Relaxed structures from a DFT study of Ti substituting for Ni at the Σ5 (310)[001] symmetric tilt grain boundary in fluorite NiSi2

They can include metastable forms and reference structures, such as a clean host or a free molecule. Learned potentials proposed many of the starting structures, and made any amorphous part.

A periodic cell (56 Ni and 112 Si atoms), relaxed in r2SCAN with the first 26 atoms held:
168
Lattice="5.3861 8.5162 0 -5.3861 8.5162 0 0 0 24.5604" pbc="T T T"
Ni -2.555 5.174 0.981
Ni 2.831 5.174 0.981
Si -3.897 9 1.099
Si 1.489 9.001 1.099
Si -1.43 9.138 1.162
Si 3.956 9.138 1.162
Ni 0.074 2.162 1.95
Ni 0.074 10.678 1.95
Ni -0.148 6.167 22.592
Ni -0.148 14.683 22.592
Si -3.992 10.443 22.722
Si 1.394 10.443 22.722
Si -1.388 10.543 22.737
Si 3.998 10.544 22.737
Si -1.474 4.523 23.595
Si -1.474 13.039 23.595
Si 1.407 4.787 23.678
Ni -2.56 8.873 23.684
Ni 2.826 8.874 23.684
Si 1.407 13.303 23.678
Ni -4.142 7.049 24.383
Si -1.248 7.027 24.362
Ni 1.244 7.049 24.383
Si 4.138 7.027 24.362
Si 0.133 2.947 24.469
Si 0.133 11.463 24.469
Si 1.437 6.65 2.032
Si -3.948 6.65 2.032
Si -1.302 6.667 2.142
Si 4.088 6.665 2.141
Si -1.288 3.997 2.632
Si 1.467 4.005 2.637
Si -1.289 12.514 2.631
Si 1.47 12.519 2.642
Ni -2.606 8.321 3.023
Ni 2.782 8.32 3.022
Ni 0.084 5.727 3.652
Si -3.971 10.026 3.692
Si -1.247 10.031 3.719
Si 1.42 10.028 3.691
Si 4.141 10.03 3.721
Ni 0.088 14.244 3.655
Ni -2.612 11.74 4.5
Ni 2.782 11.736 4.512
Si -3.98 7.43 4.588
Si -1.237 7.448 4.627
Si 1.405 7.428 4.584
Si 4.149 7.448 4.628
Si -1.267 4.895 5.335
Si 1.435 4.891 5.325
Si -1.271 13.408 5.328
Si 1.441 13.407 5.328
Ni 0.103 0.637 5.442
Ni 0.105 9.154 5.435
Si -1.265 2.34 6.223
Si 1.461 2.343 6.216
Si -1.268 10.856 6.202
Si 1.464 10.852 6.223
Ni -2.62 6.582 6.269
Ni 2.761 6.577 6.263
Ni 0.092 4.049 7.018
Ni 0.087 12.554 7.001
Si -3.954 8.288 7.122
Si -1.258 8.289 7.112
Si 1.437 8.292 7.116
Si 4.117 8.285 7.111
Si -1.262 5.714 7.925
Si 1.426 5.716 7.934
Ni -2.572 9.982 7.92
Ni 2.814 9.975 7.943
Si -1.259 14.224 7.913
Si 1.405 14.234 7.92
Si -1.232 3.186 8.748
Si 1.46 3.182 8.71
Si -1.22 11.685 8.737
Si 1.451 11.695 8.702
Ni 0.059 7.426 8.778
Ni 0.034 15.933 8.776
Ni -2.618 4.849 9.568
Ni 2.819 4.837 9.582
Si -3.982 9.12 9.579
Si 1.439 9.1 9.622
Si -1.294 9.175 9.792
Si 4.097 9.157 9.815
Ni 0.185 2.382 10.363
Si 1.423 6.52 10.447
Si -1.385 6.623 10.434
Ni 0.191 10.893 10.37
Si -4.044 6.504 10.477
Si 4.078 6.557 10.508
Si 1.521 4.035 11.34
Ni -2.824 8.175 11.34
Si 1.433 12.605 11.349
Si -1.423 3.808 11.383
Ni 2.627 8.122 11.43
Si -1.337 12.357 11.412
Si -3.884 10.114 12.043
Ni -1.415 10.085 12.049
Si 1.497 10.098 12.03
Ni 3.935 10.129 12.017
Si -0.084 5.603 12.165
Si -0.058 14.189 12.42
Si -4.21 7.77 13.258
Si -1.515 8.047 13.29
Si 4.074 8.146 13.321
Ni 2.545 11.943 13.312
Ni -2.743 11.959 13.308
Si 1.411 7.939 13.416
Ni -0.099 6.382 14.218
Si -1.477 10.329 14.312
Si 3.968 10.429 14.285
Ni -2.785 6.283 14.429
Si 1.322 10.325 14.403
Si -4.101 10.393 14.365
Si -1.4 4.455 14.947
Si 1.288 4.528 14.904
Si 1.184 12.944 14.942
Si -1.334 13.023 14.884
Ni -2.874 8.68 15.267
Ni 2.703 8.674 15.254
Si 4.092 6.932 15.826
Ni -0.07 2.799 15.939
Si -4.277 6.994 16.012
Si 1.275 7.003 15.964
Si -1.365 7.067 16.05
Ni -0.083 11.161 15.961
Ni 2.664 5.3 16.733
Ni -2.806 5.3 16.793
Si -1.447 9.536 16.853
Si 1.307 9.537 16.9
Si -4.162 9.582 16.894
Si 3.988 9.619 16.869
Si -1.437 3.642 17.597
Si 1.309 3.634 17.581
Si -1.42 12.118 17.588
Si 1.262 12.119 17.598
Ni -0.056 7.874 17.735
Ni -0.124 16.428 17.758
Si -1.456 6.183 18.491
Si 1.318 6.179 18.474
Ni -2.761 10.448 18.531
Ni 2.634 10.477 18.547
Si -1.461 14.714 18.486
Si 1.266 14.722 18.492
Ni -0.059 4.489 19.253
Ni -0.086 13.005 19.268
Si -4.118 8.759 19.396
Si -1.41 8.758 19.394
Si 1.278 8.768 19.399
Si 3.949 8.77 19.415
Si -1.388 2.824 20.193
Si 1.273 2.821 20.185
Ni -2.794 7.076 20.204
Ni 2.58 7.076 20.215
Si -1.402 11.332 20.185
Si 1.267 11.35 20.19
Si -1.427 5.356 20.962
Si 1.247 5.351 20.992
Si -1.438 13.876 20.963
Si 1.246 13.867 20.989
Ni -0.037 1.122 21.059
Ni -0.039 9.643 21.055
Ni -2.772 12.214 21.83
Ni 2.618 12.217 21.831
Si -1.414 7.944 21.879
Si 3.97 7.942 21.882
Si -4.074 7.905 22.084
Si 1.308 7.905 22.086

A periodic cell (55 Ni, 112 Si and 1 Ti atoms), relaxed in r2SCAN with the first 26 atoms held:
168
Lattice="5.3861 8.5162 0 -5.3861 8.5162 0 0 0 24.5604" pbc="T T T"
Ni -2.555 5.174 0.981
Ni 2.831 5.174 0.981
Si -3.897 9 1.099
Si 1.489 9.001 1.099
Si -1.43 9.138 1.162
Si 3.956 9.138 1.162
Ni 0.074 2.162 1.95
Ni 0.074 10.678 1.95
Ni -0.148 6.167 22.592
Ni -0.148 14.683 22.592
Si -3.992 10.443 22.722
Si 1.394 10.443 22.722
Si -1.388 10.543 22.737
Si 3.998 10.544 22.737
Si -1.474 4.523 23.595
Si -1.474 13.039 23.595
Si 1.407 4.787 23.678
Ni -2.56 8.873 23.684
Ni 2.826 8.874 23.684
Si 1.407 13.303 23.678
Ni -4.142 7.049 24.383
Si -1.248 7.027 24.362
Ni 1.244 7.049 24.383
Si 4.138 7.027 24.362
Si 0.133 2.947 24.469
Si 0.133 11.463 24.469
Si -3.957 6.643 2.033
Si 1.431 6.644 2.029
Si -1.3 6.662 2.142
Si 4.089 6.66 2.142
Si -1.297 3.987 2.637
Si 1.469 3.995 2.639
Si -1.296 12.503 2.633
Si 1.466 12.509 2.643
Ni -2.609 8.312 3.025
Ni 2.775 8.306 3.024
Ni 0.084 5.714 3.651
Si -3.981 10.009 3.695
Si -1.244 10.016 3.72
Si 1.407 10.008 3.697
Si 4.135 10.015 3.717
Ni 0.079 14.227 3.66
Ni -2.612 11.719 4.507
Ni 2.769 11.715 4.513
Si -3.988 7.412 4.584
Si -1.244 7.427 4.627
Si 1.406 7.408 4.593
Si 4.13 7.422 4.635
Si -1.277 4.872 5.322
Si 1.426 4.867 5.325
Si -1.273 13.385 5.339
Si 1.425 13.379 5.333
Ni 0.082 0.61 5.438
Ni 0.099 9.127 5.446
Si -1.284 2.308 6.22
Si 1.44 2.317 6.204
Si -1.281 10.825 6.212
Si 1.458 10.822 6.228
Ni 2.753 6.545 6.288
Ni -2.628 6.553 6.259
Ni 0.068 4.016 6.998
Ni 0.083 12.518 7.024
Si -3.978 8.244 7.108
Si -1.271 8.258 7.112
Si 1.422 8.262 7.136
Si 4.115 8.257 7.123
Si -1.277 5.677 7.917
Si 1.39 5.679 7.938
Ni -2.614 9.947 7.913
Si -1.276 14.18 7.936
Si 1.414 14.196 7.921
Ni 2.807 9.943 7.954
Si -1.248 3.149 8.743
Si 1.418 3.151 8.685
Si -1.262 11.657 8.724
Si 1.438 11.652 8.734
Ni 0.033 7.391 8.801
Ni 0.04 15.881 8.786
Ni -2.607 4.809 9.578
Ni 2.757 4.795 9.59
Si -3.985 9.058 9.584
Si 1.446 9.083 9.636
Si -1.344 9.109 9.737
Si 4.103 9.11 9.837
Ni 0.12 10.828 10.348
Ni 0.14 2.343 10.351
Si -4.033 6.423 10.481
Si -1.352 6.549 10.488
Si 1.409 6.514 10.472
Si 4.016 6.563 10.458
Si -1.392 3.731 11.438
Si 1.513 3.962 11.362
Ni -2.86 8.066 11.436
Ni 2.64 8.17 11.427
Si -1.429 12.228 11.41
Si 1.491 12.434 11.359
Si -3.827 10.08 11.941
Si 0.843 9.668 12.14
Ni -1.464 9.999 12.051
Si -0.019 5.513 12.229
Si -0.145 14.013 12.216
Ni -0.719 1.181 12.367
Si -0.961 7.84 12.796
Si -4.564 7.917 13.05
Ni 2.658 12.068 13.335
Ni -2.852 11.711 13.381
Si 1.446 7.806 13.482
Si 3.8 7.931 13.464
Si 0.857 1.86 14.22
Ni -0.01 6.272 14.292
Si 1.365 10.482 14.316
Si 3.842 10.464 14.345
Si -1.093 10.577 14.252
Ni -0.208 14.76 14.27
Ti -2.676 8.731 14.479
Si 1.284 4.446 14.98
Si -1.455 4.57 15.006
Si -1.496 12.985 14.979
Si 1.333 13.125 14.972
Ni 2.587 8.769 15.302
Si -4.108 7.045 15.886
Ni -0.145 2.822 16
Si 1.252 7.04 16.032
Si 3.949 7.044 15.993
Si -1.411 7.06 15.971
Ni 0.047 11.406 15.993
Si -1.416 9.609 16.649
Si -4.062 9.569 16.673
Ni 2.605 5.321 16.804
Ni -2.751 5.372 16.853
Si 1.247 9.639 16.915
Si 3.974 9.631 16.883
Si 1.272 3.627 17.605
Si -1.447 3.665 17.65
Si -1.41 12.168 17.597
Ni -0.095 7.933 17.715
Si 1.328 12.198 17.663
Ni -0.067 16.437 17.662
Ni -2.736 10.454 18.448
Si -1.435 6.242 18.515
Si 1.273 6.215 18.497
Si -1.432 14.729 18.485
Si 1.274 14.753 18.49
Ni 2.636 10.48 18.58
Ni -0.072 4.514 19.29
Si -4.102 8.785 19.331
Ni -0.077 13.03 19.291
Si -1.423 8.783 19.376
Si 1.265 8.783 19.386
Si 3.994 8.775 19.375
Si 1.288 2.82 20.146
Si -1.384 2.834 20.211
Ni -2.805 7.1 20.216
Ni 2.6 7.097 20.192
Si -1.401 11.33 20.158
Si 1.262 11.358 20.205
Ni -0.019 1.128 21.04
Si -1.444 5.371 20.972
Si 1.262 5.364 20.996
Si -1.441 13.883 20.97
Si 1.254 13.885 20.998
Ni -0.044 9.647 21.056
Ni -2.77 12.207 21.814
Ni 2.612 12.223 21.843
Si -1.416 7.952 21.875
Si 3.981 7.952 21.871
Si -4.076 7.912 22.084
Si 1.312 7.91 22.077

A periodic cell (55 Ni, 112 Si and 1 Ti atoms), relaxed in r2SCAN with the first 26 atoms held:
168
Lattice="5.3861 8.5162 0 -5.3861 8.5162 0 0 0 24.5604" pbc="T T T"
Ni -2.555 5.174 0.981
Ni 2.831 5.174 0.981
Si -3.897 9 1.099
Si 1.489 9.001 1.099
Si -1.43 9.138 1.162
Si 3.956 9.138 1.162
Ni 0.074 2.162 1.95
Ni 0.074 10.678 1.95
Ni -0.148 6.167 22.592
Ni -0.148 14.683 22.592
Si -3.992 10.443 22.722
Si 1.394 10.443 22.722
Si -1.388 10.543 22.737
Si 3.998 10.544 22.737
Si -1.474 4.523 23.595
Si -1.474 13.039 23.595
Si 1.407 4.787 23.678
Ni -2.56 8.873 23.684
Ni 2.826 8.874 23.684
Si 1.407 13.303 23.678
Ni -4.142 7.049 24.383
Si -1.248 7.027 24.362
Ni 1.244 7.049 24.383
Si 4.138 7.027 24.362
Si 0.133 2.947 24.469
Si 0.133 11.463 24.469
Si -3.952 6.644 2.023
Si 1.426 6.639 2.033
Si -1.297 6.657 2.14
Si 4.079 6.665 2.134
Si -1.297 3.985 2.63
Si 1.462 3.993 2.635
Si -1.303 12.501 2.63
Si 1.469 12.51 2.633
Ni -2.607 8.313 3.012
Ni 2.771 8.313 3.019
Ni 0.078 14.231 3.63
Ni 0.077 5.705 3.665
Si -3.981 10.009 3.688
Si -1.25 10.016 3.715
Si 1.403 10.009 3.692
Si 4.134 10.022 3.71
Ni -2.627 11.712 4.499
Ni 2.769 11.718 4.501
Si -4 7.419 4.556
Si -1.251 7.43 4.616
Si 1.396 7.41 4.577
Si 4.141 7.426 4.61
Si 1.413 4.848 5.341
Si -1.283 4.865 5.34
Si -1.276 13.378 5.293
Si 1.414 13.38 5.297
Ni 0.088 0.617 5.417
Ni 0.088 9.127 5.444
Si -1.291 2.302 6.212
Si 1.443 2.316 6.224
Ni 2.768 6.54 6.233
Ni -2.667 6.565 6.226
Si -1.297 10.825 6.206
Si 1.452 10.826 6.206
Ni 0.054 3.995 7.039
Ni 0.066 12.53 6.975
Si 1.412 8.233 7.115
Si 4.111 8.243 7.081
Si -3.985 8.256 7.101
Si -1.284 8.253 7.108
Si -1.346 5.715 7.841
Si 1.45 5.7 7.859
Ni -2.596 9.924 7.935
Ni 2.786 9.898 7.931
Si -1.285 14.179 7.915
Si 1.375 14.207 7.896
Si -1.246 11.656 8.707
Si 1.421 11.655 8.661
Si -1.31 3.027 8.774
Si 1.417 3.003 8.802
Ni 0.015 7.396 8.776
Ni 0.014 15.909 8.772
Ni -2.672 4.807 9.536
Ni 2.785 4.766 9.577
Si -4.04 9.13 9.601
Si 1.407 9.069 9.611
Ti 0.041 4.839 9.83
Si -1.31 9.138 9.814
Si 4.16 9.206 9.863
Ni 0.159 10.868 10.316
Si -4.025 6.494 10.445
Si 4.014 6.566 10.447
Si 1.524 6.614 10.462
Si -1.519 6.673 10.475
Si 1.443 12.529 11.329
Si -1.519 3.61 11.415
Si 1.641 3.691 11.445
Ni -2.887 8.209 11.417
Ni 2.615 8.181 11.447
Si -1.34 12.234 11.452
Si -4.453 9.982 11.904
Ni -1.132 9.959 12.14
Si 1.312 10.034 12.072
Ni 4.065 10.004 12.054
Si -0.112 14.111 12.231
Si -0.014 5.382 12.259
Ni 2.552 11.879 13.304
Si 1.426 7.905 13.437
Si -1.487 8.029 13.356
Si 3.919 8.051 13.415
Ni -2.667 12 13.45
Si -3.964 8.007 13.475
Ni -0.067 6.346 14.216
Si -1.39 10.382 14.331
Si 3.973 10.391 14.312
Ni -0.032 14.928 14.258
Si -4.012 10.387 14.354
Si 1.285 10.374 14.422
Si -1.444 4.517 14.923
Si 1.306 13.07 14.937
Si 1.331 4.554 14.965
Si -1.39 13.097 15.015
Ni -2.72 8.725 15.313
Ni 2.607 8.731 15.304
Ni -0.049 2.803 15.899
Si -4.092 7.036 16.014
Si -1.388 7.012 15.969
Si 1.255 7.017 15.993
Si 3.987 7.04 15.987
Ni -0.045 11.336 15.965
Ni -2.746 5.308 16.792
Ni 2.628 5.345 16.828
Si -4.113 9.618 16.881
Si -1.374 9.634 16.876
Si 1.266 9.612 16.922
Si 4 9.632 16.86
Si -1.404 3.635 17.596
Si 1.292 3.647 17.599
Si -1.42 12.174 17.612
Si 1.31 12.161 17.63
Ni -0.081 7.899 17.713
Ni -0.077 16.431 17.71
Si -1.436 6.203 18.495
Si 1.288 6.214 18.512
Ni -2.746 10.484 18.544
Si -1.437 14.741 18.517
Si 1.292 14.725 18.487
Ni 2.654 10.473 18.558
Ni -0.067 4.497 19.274
Ni -0.067 13.025 19.279
Si -4.105 8.779 19.386
Si -1.414 8.772 19.392
Si 1.281 8.769 19.392
Si 3.981 8.769 19.404
Si -1.386 2.829 20.205
Si 1.279 2.836 20.196
Ni -2.795 7.086 20.205
Ni 2.592 7.092 20.227
Si -1.392 11.35 20.198
Si 1.279 11.355 20.193
Si -1.436 5.363 20.966
Si 1.256 5.357 20.998
Ni -0.035 9.648 21.049
Si -1.437 13.881 20.973
Si 1.258 13.877 21
Ni -0.028 1.128 21.058
Ni -2.769 12.22 21.841
Ni 2.617 12.22 21.84
Si -1.411 7.948 21.877
Si 3.978 7.951 21.885
Si -4.072 7.907 22.086
Si 1.312 7.911 22.09

A slab (55 Ni, 112 Si and 1 Ti atoms), relaxed in r2SCAN with the first 26 atoms held:
168
Lattice="5.3861 8.5162 0 -5.3861 8.5162 0 0 0 37.64" pbc="T T F"
Ni -0.23 6.217 18.13
Ni -0.23 14.733 18.13
Si -4.056 10.479 18.212
Si 1.33 10.479 18.212
Si -1.439 10.577 18.234
Si 3.947 10.577 18.234
Si -1.525 4.531 19.101
Si -1.525 13.046 19.101
Si 1.354 4.805 19.171
Ni -2.628 8.946 19.198
Ni 2.758 8.946 19.198
Si 1.354 13.321 19.171
Ni -4.043 7.02 19.839
Si -1.496 6.996 19.829
Ni 1.343 7.019 19.839
Si 3.89 6.996 19.829
Si 0.082 2.97 19.974
Si 0.082 11.487 19.974
Ni -2.606 5.163 21.07
Ni 2.78 5.162 21.07
Si -3.947 8.991 21.174
Si 1.439 8.991 21.174
Si -1.452 9.127 21.224
Si 3.934 9.127 21.224
Ni 0.034 2.175 22.011
Ni 0.034 10.691 22.011
Si 2.554 4.21 6.508
Si 2.554 12.725 6.508
Si 1.259 2.432 7.277
Si 1.259 10.948 7.277
Si -0.974 3.221 7.651
Si -0.975 11.737 7.65
Si 0.85 4.915 8.06
Si 0.849 13.43 8.06
Ni -0.115 0.996 8.221
Ni -0.115 9.512 8.22
Si -4.033 7.879 8.911
Si -1.599 7.871 8.908
Si 1.353 7.879 8.911
Si 3.787 7.872 8.908
Ni -2.833 12.039 9.004
Ni 2.553 12.039 9.003
Ni -0.075 6.22 9.739
Ni -0.075 14.736 9.738
Si -4.157 10.374 9.834
Si -1.478 10.366 9.805
Si 1.229 10.375 9.834
Si 3.908 10.366 9.805
Si -1.467 4.525 10.548
Si -1.467 13.041 10.548
Si 1.225 4.483 10.595
Si 1.224 12.999 10.594
Ni -2.824 8.769 10.791
Ni 2.562 8.769 10.791
Si -1.449 7.043 11.4
Si 3.937 7.044 11.4
Si -4.188 7.051 11.441
Si 1.199 7.051 11.441
Ni -0.122 2.787 11.505
Ni -0.122 11.303 11.505
Ni -2.82 5.379 12.316
Ni 2.566 5.379 12.317
Si -4.18 9.618 12.386
Si -1.467 9.634 12.374
Si 1.206 9.618 12.386
Si 3.919 9.634 12.374
Si -1.484 3.672 13.128
Si 1.234 3.67 13.149
Si -1.484 12.188 13.129
Si 1.234 12.186 13.149
Ni -0.151 7.904 13.173
Ni -0.151 16.421 13.173
Si -1.509 6.243 14.02
Si 1.222 6.242 14.004
Si 3.877 6.243 14.02
Si 1.222 14.759 14.003
Ni -2.815 10.507 14.057
Ni 2.57 10.507 14.057
Ni -0.133 4.534 14.8
Ni -0.133 13.051 14.8
Si -4.182 8.796 14.866
Si -1.473 8.793 14.881
Si 1.204 8.796 14.866
Si 3.912 8.793 14.881
Si -1.455 2.858 15.702
Si 1.208 2.864 15.707
Ni -2.866 7.133 15.728
Ni 2.52 7.133 15.729
Si -1.454 11.374 15.701
Si 1.208 11.38 15.706
Ni -0.098 1.148 16.545
Si -1.5 5.408 16.483
Si 1.181 5.405 16.519
Ni -0.098 9.664 16.545
Si -1.5 13.925 16.483
Si 1.181 13.921 16.518
Ni -2.83 12.257 17.336
Ni 2.555 12.258 17.337
Si -1.476 7.993 17.391
Si 3.911 7.993 17.391
Si -4.136 7.939 17.6
Si 1.25 7.939 17.602
Si -3.996 6.661 22.079
Si 1.381 6.652 22.089
Si -1.297 6.665 22.181
Si 4.075 6.68 22.174
Si -1.333 3.99 22.698
Si 1.43 3.993 22.698
Si -1.337 12.511 22.706
Si 1.434 12.518 22.709
Ni -2.631 8.31 23.072
Ni 2.731 8.313 23.073
Ni 0.053 5.687 23.724
Si -3.998 10.022 23.731
Ni 0.051 14.234 23.697
Si -1.286 10.018 23.786
Si 1.377 10.018 23.763
Si 4.09 10.028 23.757
Si -4.008 7.412 24.63
Si 1.366 7.406 24.64
Ni -2.658 11.723 24.554
Ni 2.746 11.727 24.555
Si -1.266 7.421 24.666
Si 4.107 7.425 24.658
Ni 0.058 0.63 25.425
Si -1.278 4.844 25.422
Si 1.378 4.841 25.427
Si -1.295 13.377 25.37
Si 1.391 13.377 25.376
Ni 0.056 9.126 25.499
Si -1.311 2.315 26.269
Si 1.411 2.316 26.27
Ni -2.639 6.533 26.275
Ni 2.733 6.531 26.276
Si -1.31 10.844 26.268
Si 1.409 10.844 26.269
Si -3.947 8.279 27.081
Si 4.051 8.277 27.084
Ni 0.046 12.531 27.05
Ni 0.047 3.973 27.16
Si -1.296 8.238 27.176
Si 1.397 8.237 27.174
Si -1.36 5.701 27.945
Si 1.458 5.699 27.947
Ni -2.623 9.939 27.921
Ni 2.728 9.935 27.918
Si -1.271 14.216 27.969
Si 1.369 14.214 27.966
Ni 0.052 15.958 28.605
Ni 0.048 7.331 28.78
Si -1.289 11.692 28.841
Si 1.39 11.689 28.833
Si -1.435 3.06 28.94
Si 1.536 3.062 28.939
Ni -2.713 4.902 29.607
Ni 2.813 4.906 29.612
Si -1.272 9.063 29.744
Si 1.374 9.06 29.733
Si -4.117 9.172 29.706
Si 4.225 9.179 29.715
Ti 0.05 4.772 29.897
Ni 0.054 10.743 30.317
Si -4.12 6.573 30.465
Si -1.164 15.094 30.459
Si -1.383 6.58 30.689
Si 1.478 6.584 30.689
Ni -2.756 8.22 31.135
Ni 2.854 8.222 31.131

A slab (55 Ni, 112 Si and 1 Ti atoms), relaxed in r2SCAN with the first 26 atoms held:
168
Lattice="5.3861 8.5162 0 -5.3861 8.5162 0 0 0 37.64" pbc="T T F"
Ni -0.23 6.217 18.13
Ni -0.23 14.733 18.13
Si -4.056 10.479 18.212
Si 1.33 10.479 18.212
Si -1.439 10.577 18.234
Si 3.947 10.577 18.234
Si -1.525 4.531 19.101
Si -1.525 13.046 19.101
Si 1.354 4.805 19.171
Ni -2.628 8.946 19.198
Ni 2.758 8.946 19.198
Si 1.354 13.321 19.171
Ni -4.043 7.02 19.839
Si -1.496 6.996 19.829
Ni 1.343 7.019 19.839
Si 3.89 6.996 19.829
Si 0.082 2.97 19.974
Si 0.082 11.487 19.974
Ni -2.606 5.163 21.07
Ni 2.78 5.162 21.07
Si -3.947 8.991 21.174
Si 1.439 8.991 21.174
Si -1.452 9.127 21.224
Si 3.934 9.127 21.224
Ni 0.034 2.175 22.011
Ni 0.034 10.691 22.011
Si 2.554 4.213 6.507
Si 2.554 12.726 6.507
Si 1.26 2.435 7.277
Si 1.258 10.949 7.277
Si -0.976 11.739 7.65
Si -0.974 3.225 7.652
Si 0.851 4.918 8.061
Si 0.849 13.431 8.059
Ni -0.115 0.999 8.221
Ni -0.115 9.513 8.221
Si -4.034 7.882 8.911
Si -1.599 7.873 8.908
Si 1.353 7.881 8.911
Si 3.788 7.874 8.908
Ni -2.833 12.041 9.005
Ni 2.553 12.041 9.004
Ni -0.075 6.222 9.739
Ni -0.075 14.738 9.739
Si -4.157 10.377 9.835
Si -1.478 10.368 9.805
Si 1.229 10.376 9.834
Si 3.909 10.369 9.806
Si -1.467 4.527 10.549
Si -1.467 13.043 10.549
Si 1.225 4.485 10.595
Si 1.224 13.001 10.595
Ni -2.824 8.771 10.792
Ni 2.563 8.771 10.792
Si -1.449 7.045 11.4
Si 3.938 7.045 11.4
Si -4.187 7.053 11.441
Si 1.199 7.053 11.441
Ni -0.122 2.789 11.506
Ni -0.122 11.305 11.505
Ni -2.82 5.381 12.317
Ni 2.566 5.381 12.318
Si -4.181 9.619 12.387
Si -1.467 9.635 12.374
Si 1.206 9.619 12.386
Si 3.919 9.636 12.374
Si -1.484 3.674 13.129
Si 1.234 3.671 13.15
Si -1.484 12.19 13.128
Si 1.234 12.187 13.149
Ni -0.151 7.905 13.174
Ni -0.151 16.422 13.174
Si -1.509 6.244 14.02
Si 1.221 6.243 14.004
Si 3.878 6.244 14.02
Si 1.222 14.759 14.003
Ni -2.815 10.508 14.057
Ni 2.571 10.508 14.057
Ni -0.133 4.535 14.801
Ni -0.133 13.051 14.8
Si -4.182 8.797 14.866
Si -1.474 8.794 14.881
Si 1.204 8.797 14.866
Si 3.913 8.794 14.881
Si -1.454 2.859 15.702
Si 1.208 2.864 15.706
Ni -2.866 7.134 15.728
Ni 2.52 7.134 15.729
Si -1.455 11.375 15.702
Si 1.209 11.38 15.707
Ni -0.098 1.148 16.545
Si -1.5 5.409 16.483
Si 1.181 5.406 16.519
Ni -0.098 9.665 16.544
Si -1.5 13.925 16.482
Si 1.181 13.921 16.518
Ni -2.831 12.258 17.336
Ni 2.556 12.258 17.337
Si -1.475 7.994 17.391
Si 3.911 7.993 17.392
Si -4.136 7.939 17.601
Si 1.249 7.939 17.601
Si -4.002 6.66 22.08
Si 1.391 6.663 22.081
Si -1.314 6.681 22.176
Si 4.082 6.68 22.174
Si -1.337 3.991 22.7
Si 1.432 3.995 22.702
Si -1.327 12.514 22.699
Si 1.424 12.52 22.7
Ni -2.656 8.315 23.078
Ni 2.75 8.314 23.078
Ni 0.051 5.704 23.686
Si 1.379 10.018 23.744
Ni 0.051 14.232 23.704
Si -4.014 10.022 23.765
Si -1.29 10.021 23.768
Si 4.101 10.025 23.787
Ni -2.634 11.726 24.547
Ni 2.719 11.726 24.546
Si 1.369 7.402 24.63
Si -4.025 7.422 24.65
Si -1.274 7.414 24.658
Si 4.12 7.435 24.676
Si -1.287 4.853 25.37
Si 1.379 4.85 25.376
Ni 0.054 9.129 25.447
Si -1.286 13.372 25.383
Si 1.379 13.369 25.388
Ni 0.054 0.648 25.513
Si -1.387 2.359 26.263
Si 1.479 2.36 26.263
Ni -2.639 6.506 26.263
Ni 2.728 6.507 26.263
Si -1.303 10.824 26.285
Si 1.397 10.826 26.285
Ni 0.042 4.028 27.057
Si -3.899 8.205 27.117
Si -1.308 8.244 27.12
Si 1.403 8.243 27.118
Si 3.993 8.207 27.119
Ni 0.044 12.504 27.07
Ni -2.576 9.923 27.947
Ni 2.674 9.925 27.946
Si -1.328 5.667 27.97
Si 1.418 5.664 27.968
Si -1.289 14.18 27.961
Si 1.38 14.18 27.96
Ti 0.049 1.533 28.288
Ni 0.046 7.346 28.644
Ni 0.046 15.872 28.632
Si -1.285 11.675 28.899
Si 1.379 11.673 28.895
Si -1.434 3.274 28.975
Si 1.531 3.272 28.973
Ni -2.708 4.921 29.653
Ni 2.798 4.922 29.651
Si -1.269 8.937 29.78
Si 1.364 8.938 29.773
Si -3.909 8.892 29.869
Si 4.007 8.896 29.877
Ni 0.048 10.646 30.342
Si -1.109 6.367 30.478
Si 1.204 6.371 30.479
Si -1.118 14.954 30.493
Si 1.205 14.952 30.496
Ni -2.594 7.812 31.195
Ni 2.685 7.82 31.197
